Computed values

Compound  Space group  System  Theory  Formation energy [eV]
AuSnSb  No. 156  neutral Sn on the Sb site (SnSb), 27-atom cell, chemical potentials of the pure elements  PBEsol  -0.14